First-principles data

Compound; Symmetry; Method; Remark; Alloy formation enthalpy from the P3m1 parent compounds MnSeF and FeSeF [meV atom⁻¹]
MnFeSe2F2; Pm; DFT (LDA); doubtful: it includes the strain energy of another functional's geometry; 12.57